Simulation summary

compound; case; theory; remark; strain-induced shift in formation energy for the lowest-energy defect orientation, uniaxial stress along [110], +1% strain, q = 0 [meV]
Si-I; Mn_Si, in its lowest form at each charge; DFT-HSE06; it may have changed its form; -81
3C-CSi; Co_Si, in its lowest form at each charge; DFT-HSE06; "it may have changed its form; not checked against measurements"; -73